First-principles data

| formula | system | method | minimum interatomic distance between H of the adsorbed molecule and Zr of the substrate surface [angstrom] | net charge of the adsorbed molecule by Bader charge analysis [e] |
|---|---|---|---|---|
| hydroxylated monoclinic ZrO2(-111), with 4.5 bridging OH per nm² | H2 adsorbed on a full inhibitor layer of 3-hexyne (bound by hexyne + H* → C6H11*; 3.0 per nm²), 1.33 nm² cell | r²SCAN+rVV10 | 2.52 | 0.00 |